Task: estimate the scalar-relativistic r2SCAN result for an isolated pair of neutral I and W atoms (lowest electronic state found, positive if the W end is positive).
Answer: dipole moment (0.4 Å apart) 1.84 D, dipole moment (0.45 Å apart) 2.65 D, dipole moment (0.5 Å apart) 3.55 D, dipole moment (0.6 Å apart) -1.46 D, dipole moment (0.7 Å apart) -4.91 D and dipole moment (0.8 Å apart) -4.51 D

Q: What does ωB97M-V without VV10//ωB97X-D3(BJ) give for gaseous SiMe2(NMe2)2 (name: bis(dimethylamino)dimethylsilane)?
A: The dipole moment is 0.04 D.

Q: What does scalar-relativistic r2SCAN give for the F + Na system (two neutral atoms in free space) (positive sign corresponds to δ+ on Na, lowest electronic state obtained)?
A: The dipole moment (0.8 Å apart) is -3.43 D, the dipole moment (0.9 Å apart) is -3.70 D, the dipole moment (1 Å apart) is -1.62 D, the dipole moment (1.1 Å apart) is 1.80 D, the dipole moment (1.2 Å apart) is 4.59 D and the dipole moment (1.3 Å apart) is 5.52 D.

Q: What does PBE0-D3(BJ) give for gaseous AlH2Cp?
A: The dipole moment is 1.76 D, the HOMO energy is -6.46 eV, the calculated HOMO-LUMO gap is 6.19 eV, the zero-point energy is 255.1 kJ/mol and the standard entropy at 298 K is 329 J/(mol K).

Task: estimate the scalar-relativistic r2SCAN result for the V + Ni system (two neutral atoms in free space) (positive sign corresponds to δ+ on Ni, lowest electronic state obtained).
Answer: dipole moment (0.2 Å apart) 1.67 D, dipole moment (0.25 Å apart) 0.15 D, dipole moment (0.3 Å apart) 0.10 D, dipole moment (0.35 Å apart) -1.15 D, dipole moment (0.4 Å apart) -2.57 D and dipole moment (0.45 Å apart) -2.77 D

Q: What does ωB97M-V without VV10//ωB97X-D3(BJ) give for gaseous MgH2 (name: magnesium dihydride)?
A: The dipole moment is 0.00 D.

Task: estimate the PBE0-D3(BJ) result for gaseous AlH2I.
Answer: dipole moment 1.02 D, HOMO energy -7.69 eV, calculated HOMO-LUMO gap 5.80 eV, zero-point energy 36.2 kJ/mol and standard entropy at 298 K 273 J/(mol K)

Q: What does ωB97M-V without VV10//ωB97X-D3(BJ) give for gaseous SiCl3(StBu) (name: (tert-butanethiolato)trichlorosilane)?
A: The dipole moment is 2.87 D.

Task: estimate the PBE0-D3(BJ) result for gaseous AlCl2(OPh).
Answer: dipole moment 0.98 D, HOMO energy -6.83 eV, calculated HOMO-LUMO gap 5.58 eV, zero-point energy 259.2 kJ/mol, standard entropy at 298 K 431 J/(mol K) and harmonic wavenumber of the strongest infrared band 1334 cm-1

Task: estimate the ωB97X-D3(BJ) result for gaseous MoH(cyclo[NSiH2NHSiH2])(CO)5.
Answer: dipole moment 0.61 D

Task: estimate the ωB97M-V without VV10//ωB97X-D3(BJ) result for gaseous Al(EtCp)Me (name: (ethylcyclopentadienyl)(methyl)aluminium).
Answer: dipole moment 1.23 D

Q: What does scalar-relativistic r2SCAN give for the Ni + La system (two neutral atoms in free space) (positive sign corresponds to δ+ on La, lowest electronic state obtained)?
A: The dipole moment (0.7 Å apart) is 1.58 D, the dipole moment (0.8 Å apart) is 1.29 D, the dipole moment (0.9 Å apart) is 2.67 D, the dipole moment (1 Å apart) is 3.72 D, the dipole moment (1.1 Å apart) is 4.65 D and the dipole moment (1.2 Å apart) is 5.21 D.

Task: estimate the ωB97M-V without VV10//ωB97X-D3(BJ) result for gaseous HfCl3(OCH2CF3) (name: trichloro(2,2,2-trifluoroethoxo)hafnium).
Answer: dipole moment 2.50 D

Task: estimate the scalar-relativistic r2SCAN result for an isolated pair of neutral Rb and Pt atoms (lowest electronic state found, positive if the Pt end is positive).
Answer: dipole moment (0.8 Å apart) -2.84 D, dipole moment (0.9 Å apart) -2.32 D, dipole moment (1 Å apart) -2.42 D, dipole moment (1.1 Å apart) -2.61 D, dipole moment (1.2 Å apart) -2.86 D and dipole moment (1.3 Å apart) -3.19 D

Q: What does ωB97M-V without VV10//ωB97X-D3(BJ) give for gaseous CuO (name: copper monoxide)?
A: The dipole moment is 4.89 D.

Q: What does ωB97X-D3(BJ) give for gaseous Nb(HCOO)Br4?
A: The dipole moment is 1.09 D.

Q: What does scalar-relativistic r2SCAN give for the Cs + Ta system (two neutral atoms in free space) (positive sign corresponds to δ+ on Ta, lowest electronic state obtained)?
A: The dipole moment (1.5 Å apart) is -0.64 D, the dipole moment (1.6 Å apart) is -0.77 D, the dipole moment (1.8 Å apart) is -1.46 D, the dipole moment (2 Å apart) is -2.77 D, the dipole moment (2.2 Å apart) is -5.48 D and the dipole moment (2.4 Å apart) is -5.50 D.

Task: estimate the scalar-relativistic r2SCAN result for an isolated pair of neutral Co and Ru atoms (lowest electronic state found, positive if the Ru end is positive).
Answer: dipole moment (0.7 Å apart) 1.35 D, dipole moment (0.8 Å apart) 1.25 D, dipole moment (0.9 Å apart) 1.15 D, dipole moment (1 Å apart) 0.95 D, dipole moment (1.1 Å apart) 1.03 D and dipole moment (1.2 Å apart) 1.18 D

Q: What does ωB97M-V without VV10//ωB97X-D3(BJ) give for gaseous SnMe2I (name: iododimethyltin)?
A: The dipole moment is 2.85 D.

Task: estimate the ωB97M-V without VV10//ωB97X-D3(BJ) result for gaseous TiHCl2 (name: dichlorohydridotitanium).
Answer: dipole moment 0.29 D

Task: estimate the PBE0-D3(BJ) result for gaseous W(NEtMe)6.
Answer: dipole moment 0.16 D, HOMO energy -5.52 eV, calculated HOMO-LUMO gap 4.37 eV, zero-point energy 1756.0 kJ/mol, standard entropy at 298 K 853 J/(mol K) and harmonic wavenumber of the strongest infrared band 2978 cm-1

Task: estimate the ωB97M-V without VV10//ωB97X-D3(BJ) result for gaseous Ta(NtBu)(NEtMe) (name: (tert-butylimido)(ethylmethylamido)tantalum).
Answer: dipole moment 2.47 D

Task: estimate the ωB97X-D3(BJ) result for gaseous Ru(NHSi(NH2)3)(EtCp).
Answer: dipole moment 2.14 D

Q: What does PBE0-D3(BJ) give for gaseous [CuF]2?
A: The dipole moment is 6.39 D, the HOMO energy is -7.17 eV, the calculated HOMO-LUMO gap is 3.44 eV, the zero-point energy is 12.1 kJ/mol, the standard entropy at 298 K is 326 J/(mol K) and the harmonic wavenumber of the strongest infrared band is 677 cm-1.